| Crystal | Space group | Method | Average distance from the Pt site to its 6 nearest neighbors [Å] |
|---|---|---|---|
| ZrPtGeSi | Pm | GGA-PBEsol | 2.566 |